According to HSE06, CdZn3O4 (P-4m2, #115) (-0.5% uniaxial strain along [001]) has a lowest ω_opt(Γ) (< 0 if imaginary) of 72.84 cm-1.